DFT results

SevenNet-0 (machine-learned potential) gives AlScN2 (space group C2/m) a volume per atom of 10 Å³/atom.